[HSE06 on r²SCAN geometries] a-In–Ga–Zn–O with cation ratio In:Ga:Zn = 2:1:3, H atom (neighbours Ga at 1.65 Å (which has 4 O), In at 2.16 Å (5 O); nearest O at 2.73 and 2.73 Å) at an O vacancy holding one H (charge +1; as H on metal; the missing O was bonded to 2 In, 1 Ga and 1 Zn; nearest metals Ga at 1.7 Å, In at 2.2 Å, In at 2.5 Å, Zn at 2.5 Å and Ga at 3.2 Å) (remark: such values missed their lab check, which had only other elements; a learned potential made the glass): quadrupole coupling C_Q of ²H = 0.061 MHz, field-gradient asymmetry η = 0.30
[HSE06 on r²SCAN geometries] amorphous Ga-Zn oxide (Ga:Zn = 1:5), H atom (neighbours Zn at 1.61 Å (which has 3 O), Zn at 1.71 Å (5 O); nearest O at 2.49 and 2.53 Å) at interstitial H (charge -1; as H on metal; nearest metals Zn at 1.6 Å, Zn at 1.7 Å, Zn at 2.7 Å, Zn at 2.9 Å and Zn at 3.0 Å) (remark: such values missed their lab check, which had only other elements; a learned potential made the glass; usually not the lowest form at this charge; includes a lasting rearrangement of the glass): quadrupole coupling C_Q of ²H = 0.084 MHz, field-gradient asymmetry η = 0.20
[LAK on r²SCAN geometries] a-GaZnO (Ga:Zn = 1:2), H atom (neighbours Zn at 1.74 Å (which has 3 O), Zn at 1.81 Å (2 O); nearest O at 2.68 and 2.83 Å) at an O vacancy holding one H (charge -1; as H on metal; the missing O was bonded to 1 Ga and 3 Zn; nearest metals Zn at 1.3 Å, Ga at 1.7 Å, Zn at 2.0 Å, Zn at 2.1 Å and Zn at 3.2 Å) (remark: such values missed their lab check, which had only other elements; a learned potential made the glass; it may ionize in a larger cell; metals trap two of the electrons, and in HSE06 such forms are almost never as stable as charge +1): quadrupole coupling C_Q of ²H = -0.029 MHz, field-gradient asymmetry η = 0.61
[LAK on r²SCAN geometries] a-In–Ga–Zn–O with cation ratio In:Ga:Zn = 2:3:1, H atom (of a hydroxyl; nearest O at 0.984 and 1.78 Å; its O has Zn at 1.99 Å (which has 5 O), In at 2.12 Å (5 O)) at interstitial H (charge -1; as a hydroxyl; nearest metals Zn at 2.4 Å, Ga at 2.6 Å, In at 2.7 Å, In at 2.8 Å and Ga at 3.0 Å) (remark: such values missed their lab check, which had only other elements; a learned potential made the glass; it may ionize in a larger cell; metals trap two of the electrons, and in HSE06 such forms are almost never as stable as charge +1): quadrupole coupling C_Q of ²H = 0.232 MHz, field-gradient asymmetry η = 0.07
[LAK on r²SCAN geometries] a-In–Ga–Zn–O with cation ratio In:Ga:Zn = 1:4:1, H atom (neighbours Ga at 1.71 Å (which has 3 O), Ga at 1.80 Å (3 O); nearest O at 2.64 and 2.80 Å) at an O vacancy holding one H (charge +1; as H on metal; the missing O was bonded to 2 Ga and 1 Zn; nearest metals Ga at 1.9 Å, Ga at 1.9 Å, Zn at 2.3 Å, Zn at 3.6 Å and Zn at 3.7 Å) (remark: such values missed their lab check, which had only other elements; a learned potential made the glass): quadrupole coupling C_Q of ²H = 0.074 MHz, field-gradient asymmetry η = 0.25
[HSE06 on r²SCAN geometries] a-InGaO (In:Ga = 1:5), H atom (of a hydroxyl; nearest O at 0.989 and 1.79 Å; its O has Ga at 1.86 Å (which has 4 O), In at 2.32 Å (4 O)) at interstitial H (charge -1; as a hydroxyl; nearest metals Ga at 2.4 Å, In at 2.6 Å, Ga at 2.7 Å, Ga at 2.9 Å and Ga at 2.9 Å) (remark: such values missed their lab check, which had only other elements; a learned potential made the glass; metals trap two of the electrons, and in HSE06 such forms are almost never as stable as charge +1): quadrupole coupling C_Q of ²H = 0.221 MHz, field-gradient asymmetry η = 0.13
[LAK on r²SCAN geometries] a-InGaO (In:Ga = 3:1), H atom (of a hydroxyl; nearest O at 1.013 and 1.56 Å; its O has In at 2.25 Å (which has 5 O), In at 2.28 Å (6 O), In at 2.36 Å (7 O)) at interstitial H (charge -1; as a hydroxyl; nearest metals In at 2.5 Å, In at 2.5 Å, In at 2.6 Å, In at 2.8 Å and In at 3.2 Å) (remark: such values missed their lab check, which had only other elements; a learned potential made the glass; metals trap two of the electrons, and in HSE06 such forms are almost never as stable as charge +1; includes a lasting rearrangement of the glass): quadrupole coupling C_Q of ²H = 0.157 MHz, field-gradient asymmetry η = 0.09
[LAK on r²SCAN geometries] a-GaZnO (Ga:Zn = 2:1), H atom (neighbours Ga at 1.55 Å (which has 3 O); nearest O at 2.37 and 2.57 Å) at interstitial H (charge -1; as H on metal; nearest metals Ga at 1.5 Å, Ga at 2.5 Å, Ga at 2.8 Å, Ga at 3.0 Å and Ga at 3.1 Å) (remark: such values missed their lab check, which had only other elements; a learned potential made the glass; usually not the lowest form at this charge): quadrupole coupling C_Q of ²H = 0.084 MHz, field-gradient asymmetry η = 0.05
[HSE06 on r²SCAN geometries] a-In–Ga–Zn–O with cation ratio In:Ga:Zn = 10:1:1, H atom (of a hydroxyl; nearest O at 0.987 and 1.74 Å; its O has In at 2.12 Å (which has 5 O), Zn at 2.17 Å (4 O), In at 2.35 Å (6 O)) at interstitial H (charge -1; as a hydroxyl; nearest metals In at 2.3 Å, Zn at 2.4 Å, In at 2.5 Å, In at 2.7 Å and In at 2.9 Å) (remark: such values missed their lab check, which had only other elements; a learned potential made the glass; it may ionize in a larger cell; metals trap two of the electrons, and in HSE06 such forms are almost never as stable as charge +1; includes a lasting rearrangement of the glass): quadrupole coupling C_Q of ²H = 0.226 MHz, field-gradient asymmetry η = 0.01
[HSE06 on r²SCAN geometries] a-In–Ga–Zn–O with cation ratio In:Ga:Zn = 1:1:2, H atom (neighbours Zn at 1.61 Å (which has 3 O), Zn at 1.68 Å (3 O), In at 2.44 Å (4 O); nearest O at 2.87 and 2.92 Å) at an O vacancy holding two H (charge 0; as two H on metals; the missing O was bonded to 1 In, 1 Ga and 2 Zn; nearest metals In at 2.1 Å, Zn at 2.1 Å, Zn at 2.1 Å, Ga at 2.5 Å and Zn at 3.4 Å) (remark: such values missed their lab check, which had only other elements; a learned potential made the glass; the sign means little, as η is near 1): quadrupole coupling C_Q of ²H = 0.058 MHz, field-gradient asymmetry η = 0.90
[HSE06 on r²SCAN geometries] a-In–Ga–Zn–O with cation ratio In:Ga:Zn = 3:1:1, H atom (of a hydroxyl; nearest O at 0.993 and 1.82 Å; its O has In at 2.17 Å (which has 5 O), In at 2.37 Å (6 O), In at 2.55 Å (6 O)) at interstitial H (charge +1; as a hydroxyl; nearest metals In at 2.4 Å, Zn at 2.6 Å, In at 2.6 Å, In at 2.9 Å and Ga at 3.0 Å) (remark: such values missed their lab check, which had only other elements; a learned potential made the glass): quadrupole coupling C_Q of ²H = 0.214 MHz, field-gradient asymmetry η = 0.12
[LAK on r²SCAN geometries] a-InGaO (In:Ga = 1:2), H atom (neighbours Ga at 1.63 Å (which has 4 O), Ga at 1.78 Å (4 O); nearest O at 2.32 and 2.35 Å) at interstitial H (charge -1; as H on metal; nearest metals Ga at 1.6 Å, Ga at 1.8 Å, Ga at 2.9 Å, Ga at 3.1 Å and In at 3.2 Å) (remark: such values missed their lab check, which had only other elements; a learned potential made the glass; usually not the lowest form at this charge; includes a lasting rearrangement of the glass): quadrupole coupling C_Q of ²H = 0.094 MHz, field-gradient asymmetry η = 0.07
[r²SCAN] a-In–Ga–Zn–O with cation ratio In:Ga:Zn = 1:2:1, H atom (of a hydroxyl; nearest O at 0.985 and 1.80 Å; its O has Ga at 1.93 Å (which has 4 O), Zn at 1.98 Å (4 O), In at 2.43 Å (6 O)) at an O vacancy holding two H (charge +2; as one H on metal and a hydroxyl; the missing O was bonded to 2 Ga and 1 Zn; nearest metals Ga at 1.6 Å, Zn at 2.7 Å, Ga at 2.8 Å, Ga at 2.8 Å and Ga at 3.1 Å) (remark: such values missed their lab check, which had only other elements; a learned potential made the glass): quadrupole coupling C_Q of ²H = 0.234 MHz, field-gradient asymmetry η = 0.03
[HSE06 on r²SCAN geometries] a-InZnO (In:Zn = 1:3), H atom (neighbours Zn at 1.67 Å (which has 3 O), Zn at 1.74 Å (4 O); nearest O at 2.51 and 2.56 Å) at an O vacancy with one H 2.2 Å away (charge -1; as H on metal; the missing O was bonded to 1 In and 3 Zn; the metals nearest to the vacant site are Zn at 1.6 Å, In at 1.9 Å, Zn at 2.1 Å, Zn at 2.2 Å and Zn at 3.2 Å) (remark: such values missed their lab check, which had only other elements; a learned potential made the glass; the structure isn't a minimum in HSE06; it may ionize in a larger cell; metals trap two of the electrons, and in HSE06 such forms are almost never as stable as charge +1): quadrupole coupling C_Q of ²H = 0.050 MHz, field-gradient asymmetry η = 0.54
[LAK on r²SCAN geometries] a-InZnO (In:Zn = 1:1), H atom (neighbours Zn at 1.66 Å (which has 3 O), Zn at 1.81 Å (3 O); nearest O at 2.36 and 2.55 Å) at an O vacancy with one H 2.2 Å away (charge -1; as H on metal; the missing O was bonded to 2 In and 1 Zn; the metals nearest to the vacant site are Zn at 1.7 Å, In at 1.7 Å, In at 1.9 Å, Zn at 3.1 Å and Zn at 3.5 Å) (remark: such values missed their lab check, which had only other elements; a learned potential made the glass; it may ionize in a larger cell; metals trap two of the electrons, and in HSE06 such forms are almost never as stable as charge +1): quadrupole coupling C_Q of ²H = 0.070 MHz, field-gradient asymmetry η = 0.12
[HSE06 on r²SCAN geometries] a-In–Ga–Zn–O with cation ratio In:Ga:Zn = 5:1:6, H atom (neighbours Zn at 1.54 Å (which has 3 O), In at 2.03 Å (4 O); nearest O at 2.34 and 2.77 Å) at an O vacancy with one H 2.6 Å away (charge -1; as H on metal; the missing O was bonded to 2 In and 2 Zn; the metals nearest to the vacant site are In at 1.6 Å, In at 1.9 Å, Zn at 2.6 Å, Zn at 2.7 Å and Zn at 2.9 Å) (remark: such values missed their lab check, which had only other elements; a learned potential made the glass; it may ionize in a larger cell; metals trap two of the electrons, and in HSE06 such forms are almost never as stable as charge +1): quadrupole coupling C_Q of ²H = 0.084 MHz, field-gradient asymmetry η = 0.21